Calculated properties

Task: estimate the HSE06 hybrid DFT result for BaCaZn2Bi2H2 (Pm) (2 + 2 superlattice).
Answer: V/N 22.9 Å^3/atom

Task: estimate the r2SCAN meta-GGA result for ordered LiLuPdSi<sub>0.5</sub>Ge<sub>0.5</sub> (P3m1) (3/3 superlattice).
Answer: effective mass of electrons 0.34 m0

Task: estimate the vdW-DF3-opt2 result for Au1 Cu1 Ga1 Ge1 La1 (Imm2) (1/1 superlattice).
Answer: V/N 19.4 Å^3/atom

Q: What does r2SCAN meta-GGA give for TaSi2 (I4/mmm)?
A: The crystallographic density D<sub>x</sub> is 9.035 g/cm^3, the mean nearest-neighbour distance is 2.675 angstrom, the unit-cell edge length a is 3.269 angstrom, the cell length c is 8.155 angstrom and the average bond length from Ta to its 10 closest atoms is 2.692 angstrom.
Experimentally, TaSi2 (C40, P6222) has a density of 9.1 g/cm³.

Task: estimate the rev-vdW-DF2 result for Pt2 Se6 Ti1 (R-3).
Answer: V/N 21.8 Å^3/atom

Q: What does r2SCAN-L give for Sb1 Ti2 (P6<sub>3</sub>/mmc)?
A: The DOS near E<sub>F</sub> (about ±0.4 eV) is 1.109 states/eV per atom.

Task: estimate the MS0 result for P1 Sb1 Si1 Zn1 (Cc) (remark: doubtful: it includes the strain energy of another functional's geometry).
Answer: formation energy from the elements -0.09 eV/atom

Task: estimate the optPBE-vdW result for Co1 Se3 V1 (P2<sub>1</sub>/m).
Answer: DOS near E<sub>F</sub> (about ±0.4 eV) 0.719 states/eV per atom

Q: What does HSE06 hybrid DFT give for In2 S1 (R-3m)?
A: The DOS near E<sub>F</sub> (about ±0.4 eV) is 0.292 states/eV per atom.

Task: estimate the TM result for Mg2 Pt3 Ta1 (P4/mmm).
Answer: DOS near E<sub>F</sub> (about ±0.4 eV) 0.415 states/eV per atom

Task: estimate the DFT (PBEsol) result for Ga1 Nb2 O8 Sc1 (P2) (1/1 superlattice).
Answer: effective mass of electrons 1.74 m0

Task: estimate the r2SCAN meta-GGA result for ordered Hf<sub>0.5</sub>Zr<sub>0.5</sub>O<sub>2</sub> (Pm) (3/3 superlattice).
Answer: computed energy gap 4.14 eV